gaseous InH(NMe3), name: hydrido(trimethylamine)indium / PBE0-D3(BJ)//ωB97X-D3(BJ) (remark: not checked against measurements; the ion is at best metastable) / vertical detachment energy of the anion (weakly bound fragments) 0.41 eV